Calculated properties

Compound	Case	Theory	Remark	Result
the gas-phase protolysis WCl3I3 + HI → WCl2I4 + HCl	-	ωB97X-D3(BJ)	-	R_W–Cl (reacting bond in reactant 1) 2.28 Å; Mayer's bond order for the reacting tungsten-chlorine bond in the first-listed reactant 1.13; Hirshfeld charge of W in the first reactant 0.42 e; H–I bond length (reacting bond, second reactant) 1.61 Å; Mayer bond order in reactant 2 of the H–I bond involved in the reaction 0.99
a bilayer of PtSSe (Se-Pt-S from the bottom) on PtSe2 midway between AbC AcB and AbC BaC stacking	sites lettered from the bottom, anions in capitals, strained to a common lattice	optB86b-vdW	not checked against measurements	potential step (top vacuum minus bottom vacuum) -696.6 mV